{"compound": "H-terminated Si(110) except at the reaction site", "system": "reaction Ge2H6(g) → GeH3* + GeH3* (dissociative adsorption) at two top atoms that surface each other across a trough (bare Si and bare Si), 1.25 nm² cell", "method": "r²SCAN+rVV10", "remark": "not checked against measurements", "adsorption energy before reaction (negative if bound) [eV]": -0.31, "reaction energy (from the separated reactants to the product) [eV]": -2.35}
{"compound": "bare NiSi (010) substrate (Pnma axes, b < a, c)", "system": "C atom (bonded to H and 2 C, and to Si of the surface; one of 3 alike) of intact adsorbed aniline, coverage 0.89 per nm²", "method": "PBEsol ΔSCF on r²SCAN+rVV10 geometries", "remark": "its lab check passed, but had no case like this; the thin slab distorts; the surface is metastable, as it has a lower form", "core-level C 1s binding energy (from the Fermi level, calibrated to one measured line) [eV]": 284.86}
{"compound": "alpha-AlF3", "system": "In_{Al} defect", "method": "G0W0 from r²SCAN + r²SCAN relaxation energies", "remark": "a charge may not be stable; the host's gap may be too narrow; not converged with the cell's size; not checked against measurements", "transition level above valence band (0/-1) [eV]": 11.27, "transition level above valence band (-1/-2) [eV]": 11.15}
{"compound": "1T-HfS2", "space_group": "P-3m1", "system": "Ta on Hf's site", "method": "r²SCAN+rVV10", "Bader charge of the Ta atom (defect charge +1) [e]": 2.27, "Bader charge of the Ta atom (defect charge -1) [e]": 1.98}